Compound & Symmetry & Case & Functional & Result \\
\hline
Mg2ZrRh & P4mm & neutral Mg vacancy (13-fold site), 32-atom cell & DFT-r2SCAN & density of states within about 0.4 eV of the Fermi level 0.646 states/eV per atom \\
A15 Ta$_3$Sn & - & Ge substitutional on Sn, site fraction 1/8 & DFT (LDA) & density of states within about 0.4 eV of the Fermi level 0.990 states/eV per atom \\
La2InGa & P4/mmm & Cu substituting for Ga, 1 in 8 & DFT-PBEsol & density of states within about 0.4 eV of the Fermi level 0.759 states/eV per atom \\
Ba2Al3 & P-1 & Hg substituting for Al (site 1 of 2), 1 in 18 & vdW-DF2 & density of states within about 0.4 eV of the Fermi level 0.626 states/eV per atom \\
Pd$_8$AuSn$_6$ & R$\bar{3}$ & - & DFT-r2SCAN & density of states within about 0.4 eV of the Fermi level 0.373 states/eV per atom \\
Y$_3$NbRu$_4$ & P4/mmm & neutral Ru on the Nb site, cell size N$_{atoms}$ = 32 & r2SCAN+SOC & density of states within about 0.4 eV of the Fermi level 0.636 states/eV per atom \\
ZrV$_6$Sn$_4$ & C2/m & neutral vanadium on the Sn site (10-fold site), cell size N$_{atoms}$ = 33 & DFT-HSE06 & density of states within about 0.4 eV of the Fermi level 0.408 states/eV per atom \\
TaMo8 & I4/mmm & - & DFT-PBEsol & density of states within about 0.4 eV of the Fermi level 0.548 states/eV per atom \\
HfTiN & P3m1 & neutral Hf vacancy, 27-atom cell & DFT-PBEsol & density of states within about 0.4 eV of the Fermi level 0.764 states/eV per atom \\
ZrV4Mo & F-43m & neutral Zr vacancy, 24-atom cell & DFT-r2SCAN & density of states within about 0.4 eV of the Fermi level 1.319 states/eV per atom \\
PtCd2Ag2 & Cm & - & DFT-HSE06 & density of states within about 0.4 eV of the Fermi level 0.273 states/eV per atom; energy of mixing from PtAg4 and PtCd4 in the I4/m structure -70.87 meV/atom \\
Mo3B2 & P4/mbm & - & TM & density of states within about 0.4 eV of the Fermi level 0.517 states/eV per atom \\
ZrNi6Ge6 & P-31m & Al substituting for Ge (site 2 of 3), 1 in 18 & DFT-PBEsol & density of states within about 0.4 eV of the Fermi level 0.641 states/eV per atom \\
MgSc$_6$In & P4/mmm & - & DFT-HSE06 & density of states within about 0.4 eV of the Fermi level 1.111 states/eV per atom \\
MoMn2B4 & Immm & - & DFT-r2SCAN & density of states within about 0.4 eV of the Fermi level 0.334 states/eV per atom; spin polarisation near the Fermi level -16.51 %; largest spin moment on one atom 2.283 μB \\
L12 Ni$_3$Si & - & Cr substitutional on Ni, site fraction 1/24 & DFT-HSE06 & density of states within about 0.4 eV of the Fermi level 0.250 states/eV per atom; spin polarisation near the Fermi level 27.69 %; net spin moment of the cell 12.22 μB; largest spin moment on one atom 2.970 μB \\